First-principles data

| crystal | space group | system | method | tensile surface stress averaged over directions [N/m] |
|---|---|---|---|---|
| La5Sb3Br (0001) surface | P63/mcm, No. 193 | terminated by half a layer of La2Br over La3Sb3 | r2SCAN+rVV10 | 0.5 |
| Zr4GaC3 (10-12) surface | P63/mmc, No. 194 | terminated by half a layer of Zr over C, Ga, half a layer of Zr, ZrC, half a layer of Zr, Zr, 2 C, C, Ga, Zr, half a layer of Zr and ZrC | r2SCAN | 2.4 |